With r²SCAN, we obtain for La2BiO5 in C2 a C44 of 24.2 GPa, a C55 of 42.0 GPa, a C66 of 27.4 GPa, a C15 of -4.2 GPa, a C25 of -2.1 GPa and a C35 of -10.5 GPa.

Calculations on Hf3ScMg2N6 in C2/m with r²SCAN yield a volume-specific absorption cross-section σ_abs/V of a small sphere in H₂O (400–700 nm) of 1.4 μm²/μm³ and a volume-specific absorption cross-section σ_abs/V of a small sphere in H₂O (700–1350 nm) of 27 μm²/μm³.

Calculations on CoCuAg2O4 in P2/m with r²SCAN yield a Curie–Weiss θ of -95 K.

Calculations on AgTeAt in C2/m with r2SCAN+rVV10 yield an energy separation ΔE to the next valence band of 0.02 eV.

Calculations on Pb2Tl3SbS6 in C2/m with r2SCAN shifted to the HSE06 gap + spin-orbit coupling yield a n (λ = 589 nm, E at 34° to c) of 3.16, a refractive index along the b axis at 589 nm of 3.46 and a refractive index at 589 nm in a direction 17° from the a axis of 3.54.

Calculations on Tl2LaLi in Fm-3m with r²SCAN yield a mean atomic volume of 26.9 A^3/atom.

With r²SCAN, we obtain for Nd2ReC2 in Pnma a reflectance (λ = 450 nm) of 36 %, a reflectance (λ = 550 nm) of 45 %, a reflectance (λ = 633 nm) of 45 % and a reflectance (λ = 650 nm) of 45 %.

Calculations on Rh3MgSc2 in P-3m1 with r²SCAN yield a wavelength of the dip in reflectivity of 390 nm and a reflectance at the local minimum of the reflection spectrum of 32 %.

Calculations on Fe3VSi2 in P-3m1 with r²SCAN yield a total magnetic moment per atom of 0.00 μB per atom.

With r2SCAN shifted to the HSE06 gap, we obtain for GaZnAgF6 in P-31c a n_∞ of 1.50, a clamped-ion dielectric permittivity ε(∞) of 2.25, a n at 589 nm of 1.51, a birefringence in the long-wavelength limit of 0.011, a birefringence at 589 nm of 0.011 and an Abbe number (ν_d) of 68.

With r2SCAN shifted to the HSE06 gap, we obtain for Ca2C3 in Fdd2 a n_∞ of 2.56, a clamped-ion dielectric permittivity ε(∞) of 6.57, a n at 589 nm of 3.27, a birefringence in the long-wavelength limit of 1.026, a birefringence at 589 nm of 2.150 and an absorption threshold for vertical transitions at α = 1 μm⁻¹ of 1.91 eV.

With r2SCAN+rVV10 shifted to the HSE06 gap, we obtain for bismuth disulfide (BiS2) in P21 a theoretical absorption onset relative to the band gap of 0.08 eV, an absorption threshold for vertical transitions at α = 10 μm⁻¹ of 2.05 eV, a 589 nm absorption coefficient due to k-conserving transitions of 13 per μm and a theoretical maximum power conversion efficiency of a 0.5 μm thick solar cell from direct absorption of 28.7 %.

Calculations on Pd12TaSc3 in P4/mmm with r²SCAN yield a mean atomic volume of 15.6 A^3/atom.

With r2SCAN+U+rVV10 shifted to the HSE06 gap, we obtain for FeSr2O3Br in P4/nmm an absorption threshold for vertical transitions at α = 1 μm⁻¹ of 4.03 eV, a theoretical absorption onset relative to the band gap of 0.13 eV, an absorption threshold for vertical transitions at α = 10 μm⁻¹ of 4.20 eV, a 589 nm absorption coefficient due to k-conserving transitions of 0.00 per μm and a theoretical maximum power conversion efficiency of a 0.5 μm thick solar cell from direct absorption of 0.0 %.

With r2SCAN shifted to the HSE06 gap, we obtain for LiAgIn2S4 in I-4 a n_∞ of 2.29, a clamped-ion dielectric permittivity ε(∞) of 5.27, a n at 589 nm of 2.47, a birefringence in the long-wavelength limit of 0.010, a birefringence at 589 nm of 0.011 and an absorption threshold for vertical transitions at α = 1 μm⁻¹ of 2.39 eV.

With HSE06, we obtain for C16H19FO in P21 a theoretical VBM–CBM gap of 4.80 eV.

With r²SCAN, we obtain for Y6SnS5 in C2/m a (ρλ)_max (worst transport axis) of 22.6 ×10⁻¹⁶ Ω m².

With r²SCAN, we obtain for Y4RhIr in C2/c a ħω_p of 2.14 eV, an RMS Fermi velocity of 2.18 ×10⁵ m/s, a ρλ of 26.0 ×10⁻¹⁶ Ω m², an ω_p,min of 1.65 eV, a largest principal plasma frequency of 2.69 eV and a product of resistivity and electron mean free path along the most favourable axis of 18.1 ×10⁻¹⁶ Ω m².

Calculations on Ga4Pd2Mg3 in C2/m with r²SCAN yield a real dielectric function ε_1(633 nm) of -8.4 and an ε_2 at 633 nm of 24.

With r2SCAN+rVV10, we obtain for Sn2Sr2AsP in P4mm an occupied As 4p band centre relative to E_F of -1.98 eV, a number of 3p electrons per phosphorus atom in filled states of 4.5 and an occupied P 3p band centre relative to E_F of -2.02 eV.

Calculations on Sn2Cd2SbP3 in C2 with r2SCAN+rVV10 yield a C46 of 0.0 GPa.

Calculations on SrTlSBr in R3m with r2SCAN+rVV10 yield a density-of-states mass of conduction electrons of 3.7 m0, a N_C (300 K) of 1.8e+20 per cm³, an energy offset of the second conduction band from the first of 0.84 eV, an effective mass of a hole (m*_h) of 0.79 m0, a DOS effective mass m*_DOS (holes) of 0.84 m0 and a hole effective density of states (Nv) at 300 K of 1.9e+19 per cm³.

Calculations on Rh5ZrHf4 in P4/mmm with r²SCAN yield a mean atomic volume of 17.3 A^3/atom.

With r2SCAN+rVV10, we obtain for C26H48N2O4 in P-1 an E_hull of 82 meV atom⁻¹, a cohesive energy of 4.42 eV per atom and a ρ of 1.20 g cm⁻³.

Calculations on Ce3YN4 in Cmmm with r²SCAN yield an interband contribution to ε_2 at 3 eV of 4.9 and an interband contribution to ε_2 at 5 eV of 4.5.

Calculations on Pb3SbBr3 in P21/m with r2SCAN+rVV10 yield an avg. Bader vol. (Pb) of 28.0 Å³, an avg. Bader vol. (Sb) of 37.4 Å³ and an avg. Bader vol. (Br) of 38.5 Å³.

Calculations on YbAtF in P4/nmm with r2SCAN+rVV10 yield an average electron effective mass of 0.22 m0.

With r2SCAN+rVV10, we obtain for C8H18O12U in P-1 a number of 6d electrons per uranium atom in filled states of 1.7, a U 6d-band center vs. VBM (occupied states) of -3.13 eV, a number of 5f electrons per uranium atom in filled states of 2.6, a U 5f-band center vs. VBM (occupied states) of -1.46 eV, a number of 1s electrons per hydrogen atom in filled states of 0.5 and a H 1s-band center vs. VBM (occupied states) of -4.37 eV.

Calculations on YLaS2 in R-3m with r²SCAN yield a visible light transmission (VLT) through a 10 nm film of 72 %, a hyperbolic window width of 0.00 eV and an average interband ε₂ between 800 and 2500 nm of 7.0.

With r2SCAN+rVV10, we obtain for SrAgK2Cl5 in Cmc21 a number of 3p electrons per potassium atom in filled states of 6.0, a K 3p-band center vs. VBM (occupied states) of -12.37 eV, a number of 4d electrons per silver atom in filled states of 9.9, an Ag 4d-band center vs. VBM (occupied states) of -1.80 eV, a number of 3p electrons per chlorine atom in filled states of 5.7 and a Cl 3p-band center vs. VBM (occupied states) of -2.38 eV.

With r²SCAN, we obtain for W5Ta3 in P4/mmm a ħω_p (intraband, unscreened) of 6.55 eV, a minimum Drude plasma frequency over polarization directions of 5.51 eV, a −ε_1/ε_2 at 633 nm of 0.02, a solar absorptance α_s (opaque) of 38 %, a visible light transmission (VLT) through a 10 nm film of 20 % and a hyperbolic window width of 0.00 eV.

With r²SCAN, we obtain for InLiRb2F6 in Fm-3m a r2SCAN gap without SOC of 6.51 eV.